Calculated properties

- PtPdGeSi (P21/m), (010) surface, 3.6 Å film: RPBE E_vac − EF 4.49 eV
- Al2Se3 (010) (Cc, #9), thickness t = 13.4 Å: MACE-MPA-0 (machine-learned potential) surface energy γ 0.41 J/m^2
- AlInGa2As4 (Pm): MACE-MPA-0 (machine-learned potential) formation energy referenced to the R3m phases of InGaAs2 and AlGaAs2 8.587 meV per atom
- Al3As2Sb (P3m1, #156), neutral aluminum-site vacancy (V_Al) (next to 4 As), 24-atom cell, chemical potentials of the pure elements: DFT-r2SCAN (remark: doubtful: it includes the strain energy of another functional's geometry) formation enthalpy 3.96 eV